Computed values

| Crystal | Symmetry | System | Functional | Remark | Result |
|---|---|---|---|---|---|
| surface-hydroxylated m-ZrO₂(1̄11) (4.5 OH_br/nm²) | - | N atom (in C6H6N; bonded to H and C, and to Zr of the surface) of the adsorbed product of the step OH* + aniline → NHPh* + H2O, surface concentration Γ = 0.75 nm⁻² | HSE06 ΔSCF on r2SCAN+rVV10 geometries | its lab check passed, but had no case like this; the product may have lower forms | EB(N 1s) (adsorbate-free surface E_vac = 0, calibrated to one experimental line) 401.98 eV |
| H–V pair (neutral atoms, isolated) | - | lowest-energy electronic solution found, head-on encounter, energy as ECM | scalar-relativistic MP2 | not checked against measurements | distance of closest approach r0 at E = 1 eV 1.129 Å; distance of closest approach r0 at E = 3 eV 1.033 Å; distance of closest approach r0 at E = 10 eV 0.848 Å; distance of closest approach r0 at E = 30 eV 0.640 Å; distance of closest approach r0 at E = 100 eV 0.4354 Å; distance of closest approach r0 at E = 300 eV 0.2803 Å |
| gaseous TaOBr | - | name: bromooxotantalum | ωB97M-V without VV10//ωB97X-D3(BJ) | not checked against measurements; a ground state's spin is unsure | static isotropic electronic polarizability α_iso 11.9 Å^3 |
| gas-phase dissociative ionization e⁻ + InMe2(SiMe3) → InMe2⁺ + SiMe3 + 2 e⁻ | - | - | ωB97M-V//ωB97X-D3(BJ) | not checked against measurements | thermochemical threshold at 0 K 8.53 eV |
| clean CoSi₂(111) terminated by a Si-Co-Si trilayer | - | reaction H2 → H* + H*, 1.10 nm² supercell | r2SCAN+rVV10 | - | QTAIM charge of the reacting Co atom at the transition state -0.74 e |
| tetragonal (P42/nmc) ZrO2 with Sc on 3.12% of the cation sites and Cl on 1.56% of the anion sites | - | stress-free, one quasi-random Zr31ScO63Cl cell | r2SCAN+rVV10 | this method missed its lab check; functionals disagree widely | mean static k value at fixed strain 62.6; smallest principal component of the clamped static dielectric tensor 18.2; intermediate principal component of the static permittivity tensor (clamped) 81.6; maximum principal value of the clamped static dielectric tensor (constant strain) 88.0 |
| amorphous SiOCN with 11% H (modelled as Si40O40N18C10H14) | - | reaction Si-C + NH3 → Si-NH2 + H-C of one molecule with one Si-C bond, mean over 3 typical bonds | r2SCAN+rVV10 | barely checked against measurements; the glass is a bond-switching model; probably about 0.2 eV too low, to judge by coupled cluster on molecules; at some sites it includes the molecule's move from another atom, where it may react more easily | activation energy relative to the molecule's lowest-energy state next to the bond 2.61 eV |
| HfO₂:(Al,F) in the polar Pca2₁ phase, 12.5% cation-site Al and 6.25% anion-site F | - | 0 GPa, Hf₂₈Al₄O₆₀F₄ quasirandom supercell, single configuration | PBEsol | not checked against measurements; a more distorted form of the stress-free polar phase is lower | ⟨ε∞⟩ 4.81 |
| amorphous phase of SiO₂ | - | reaction Si-O + H2 → Si-H + H-O of one molecule with one Si-O bond, at one Si–O–Si linkage of 157°, 1.64 Å breaking bond selected for a low-energy final state, target Si bonded to 4 O, leaving O to 2 Si | r2SCAN+rVV10 | not checked against measurements; a learned potential made the glass | insertion energy of the intact molecule from the gas phase to a site beside the bond in the empty glass 0.10 eV |
| TaRhSi | Pnma | r2SCAN structure, axes b < a < c | r2SCAN + spin-orbit coupling | - | Sharvin conductance per unit area through the (111) plane 0.142 ×10¹⁵ S/m² |
| m-HfO₂ | - | Fe replacing Hf, charge 0, spin 2, about C1 symmetry, nucleus: O with 1 Fe at 2.02 Å and 2 Hf at 2.06 to 2.12 Å, 2.02 Å from the atom with the most spin | HSE06 | the ground state is unsure | Fermi contact hyperfine coupling a_iso of ¹⁷O -19.5 MHz; ¹⁷O anisotropic HFCC A_aniso (A∥ = A_iso + 2A_aniso) -4.04 MHz; electric quadrupole interaction constant eQV_zz/h of O-17 -2.69 MHz; electric field gradient asymmetry parameter 0.36; Voronoi spin population of the atom 0.161 electrons; site-projected net spin of s character (PAW sphere) 0.010 electrons |
| thermal ALD of TiAl on Al-terminated γ-TiAl(110) from TiCl4, then Al(N(CH3)2)3, then H2 | - | doses: 10 Pa for 2 s then 100 Pa for 10 s then 100 Pa for 10 s, with 5 s purges | a mean-field microkinetic model on optB88-vdW//rev-vdW-DF2 (worse than guessing on published processes) | this model missed its lab check; saturation is unsure, as dense layers rebuild the surface; no growth of TiAl, with solid TiC favoured; that may be false, as this functional puts deposition too far uphill; not yet steady | net Al growth per cycle at 100 °C -0.0089 atoms/nm²; net Ti growth per cycle at 100 °C 0.00 atoms/nm²; net Al growth per cycle at 300 °C -0.080 atoms/nm²; net Ti growth per cycle at 300 °C -0.081 atoms/nm²; net Al growth per cycle at 400 °C -0.018 atoms/nm²; net Ti growth per cycle at 400 °C 0.00 atoms/nm² |
| near-interface N dangling bond back-bonded to three Ga for SiO₂ on polar GaN faces | - | 1.1 Å inside GaN from interface 2, SiO₂/GaN on the (0001̄) N face | TASK | one site in one model; shallow levels aren't counted | lowest-energy charge state with the Fermi level at the GaN valence band edge 0.00 e; stable charge state for the Fermi level at the GaN conduction band minimum -1 e |
| electron-induced heterolysis of gas-phase Cu(NH₃) into the Cu anion and the NH₃ cation | - | - | r2SCAN-D4//ωB97X-D3(BJ) | not checked against measurements | thermochemical threshold at 0 K 9.41 eV |
| La-doped wurtzite Al₀.₆₇Sc₀.₃₃N with La on 16.7% of cation sites | - | zero stress, one Al₂₄Sc₁₆La₈N₄₈ special quasirandom structure (SQS), single-domain | PBEsol | the same calculation in r2SCAN+rVV10 missed its lab check | d33 27.8 pm/V; d31 -12.0 pm/V; d15 -7.6 pm/V; thin-film piezoelectric coefficient d33,f along c, substrate-clamped 12.61 pm/V |
| amorphous SiN:H containing 20 at.% hydrogen (modeled as Si₄₄N₆₂H₂₆) | - | reaction Si-N + CH3OH → Si-OCH3 + H-N of one molecule with one Si-N bond, at one 1.79 Å bond picked for a low transition state, with the attacked Si bonded to 1 H and 3 N, and the leaving N to 1 H and 2 Si at angles of 119° and 126° to the bond | r2SCAN+rVV10 | barely checked against measurements; the glass is a bond-switching model; probably about 0.2 eV too low, to judge by coupled cluster on molecules | activation energy relative to the molecule's lowest-energy state next to the bond 0.37 eV |